crystal, case, theory, remark, Zn 1s XPS binding energy shift (initial-state approximation) referenced to the mean of all Zn sites in the defect-free film [eV], initial-state ΔBE(Zn 1s) vs. the same atom without the defect [eV]
amorphous indium zinc oxide with an atomic In:Zn ratio of 1:5, "Zn atom (bonded to 4 O; 3.76 Å from the defect) at interstitial H (charge -1; as a hydroxyl; nearest metals Zn at 2.4 Å, Zn at 2.5 Å, Zn at 2.7 Å, Zn at 2.8 Å and Zn at 2.8 Å)", r2SCAN, "not checked against measurements; a learned potential made the glass; it may ionize in a larger cell; metals trap two of the electrons, and in HSE06 such forms are almost never as stable as charge +1; without the cell's charged background, about 0.2 eV higher per unit of positive charge; with the core hole its sign may differ", 0.04, -0.01
amorphous indium zinc oxide with an atomic In:Zn ratio of 1:2, "Zn atom (bonded to 5 O; to 4 O without the defect; 2.63 Å from the defect) at an O vacancy holding two H (charge 0; as two H on metals; the missing O was bonded to 2 In and 2 Zn; nearest metals Zn at 1.9 Å, In at 2.4 Å, Zn at 2.6 Å, In at 2.8 Å and Zn at 3.0 Å)", r2SCAN, not checked against measurements; a learned potential made the glass; with the core hole its sign may differ, 0.06, 0.29
a-InGaZnO₄, "Zn atom (neighbours O at 1.96, 2.12 and 2.15 Å; H at 1.78 Å; nearest metal Zn at 2.51 Å; 1.56 Å from the defect) at an O vacancy holding one H (charge -1; as H on metal; the missing O was bonded to 1 Ga and 3 Zn; nearest metals Zn at 1.6 Å, Zn at 1.8 Å, Ga at 1.9 Å, Zn at 2.0 Å and In at 3.4 Å)", r2SCAN, "not checked against measurements; a learned potential made the glass; metals trap two of the electrons, and in HSE06 such forms are almost never as stable as charge +1; without the cell's charged background, about 0.2 eV higher per unit of positive charge; with the core hole its sign may differ", 0.79, 0.65
amorphous indium zinc oxide with an atomic In:Zn ratio of 1:3, "Zn atom (with a share of the trapped electrons; neighbours O at 1.95 and 1.96 Å; nearest metal In at 2.72 Å; 1.53 Å from the defect) at an O vacancy with one H 3.5 Å away (charge -1; as H on metal; the missing O was bonded to 1 In and 3 Zn; the metals nearest to the vacant site are Zn at 1.5 Å, Zn at 2.0 Å, Zn at 2.1 Å, In at 2.1 Å and In at 3.5 Å)", r2SCAN, "not checked against measurements; a learned potential made the glass; it may ionize in a larger cell; metals trap two of the electrons, and in HSE06 such forms are almost never as stable as charge +1; without the cell's charged background, about 0.2 eV higher per unit of positive charge; with the core hole its sign may differ", 1.14, 0.50
amorphous indium zinc oxide with an atomic In:Zn ratio of 1:1, "Zn atom (bonded to 5 O; 3.90 Å from the defect) at interstitial H (charge -1; as H on metal; nearest metals In at 1.8 Å, In at 1.9 Å, Zn at 2.9 Å, Zn at 3.0 Å and Zn at 3.2 Å)", r2SCAN, "not checked against measurements; a learned potential made the glass; usually not the lowest form at this charge; without the cell's charged background, about 0.2 eV higher per unit of positive charge; with the core hole its sign may differ", -0.43, -0.01
amorphous gallium zinc oxide with an atomic Ga:Zn ratio of 1:5, "Zn atom (bonded to 4 O; 3.69 Å from the defect) at an O vacancy (charge 0; the missing O was bonded to 1 Ga and 3 Zn; nearest metals Ga at 1.4 Å, Zn at 1.7 Å, Zn at 2.0 Å, Zn at 2.3 Å and Zn at 3.4 Å)", r2SCAN, not checked against measurements; a learned potential made the glass; with the core hole its sign may differ, -0.24, -0.04
amorphous gallium zinc oxide with an atomic Ga:Zn ratio of 1:2, "Zn atom (with a share of the trapped electrons; neighbours O at 1.96 and 1.96 Å; nearest metal Zn at 2.37 Å; 4.57 Å from the defect) at interstitial H (charge -1; as a hydroxyl; nearest metals Zn at 2.4 Å, Zn at 2.4 Å, Ga at 2.5 Å, Zn at 2.9 Å and Zn at 3.1 Å)", r2SCAN, "not checked against measurements; a learned potential made the glass; metals trap two of the electrons, and in HSE06 such forms are almost never as stable as charge +1; includes a lasting rearrangement of the glass; without the cell's charged background, about 0.2 eV higher per unit of positive charge; with the core hole its sign may differ", 1.41, 1.32
amorphous In-Ga-Zn oxide (In:Ga:Zn = 1:3:6), "Zn atom (neighbours O at 1.92, 2.00 and 2.45 Å; H at 1.61 Å; nearest metal Zn at 2.75 Å; 1.61 Å from the defect) at an O vacancy with one H 2.5 Å away (charge -1; as H on metal; the missing O was bonded to 1 Ga and 2 Zn; the metals nearest to the vacant site are Zn at 1.3 Å, Ga at 1.7 Å, Ga at 2.8 Å, Zn at 2.9 Å and Zn at 3.4 Å)", r2SCAN, "not checked against measurements; a learned potential made the glass; metals trap two of the electrons, and in HSE06 such forms are almost never as stable as charge +1; without the cell's charged background, about 0.2 eV higher per unit of positive charge; with the core hole its sign may differ", 0.73, 0.45